According to B2GP-PLYP-D3(BJ)//ωB97X-D3(BJ), the gas-phase dissociation Hf(EtCp)(NMe2)2 → Hf(NMe2)2 + EtCp (remark: not checked against measurements) has a BDE(0 K) of 4.33 eV. According to ωB97M-V//ωB97X-D3(BJ), the reaction IrF$_{6}$(g) → IrF$_{5}$(g) + F(g) (remark: not checked against measurements; includes a large, rough spin-orbit shift) has a BDE(0 K) of 2.86 eV. According to PBE0-D3(BJ)//ωB97X-D3(BJ), the gas-phase dissociation ZnFBr → ZnBr + F (remark: not checked against measurements) has a BDE(0 K) of 4.95 eV. At the r2SCAN-D4//ωB97X-D3(BJ) level, the gas-phase dissociation Si(nPr) → Si + nPr (remark: not checked against measurements) shows a BDE(0 K) of 2.65 eV.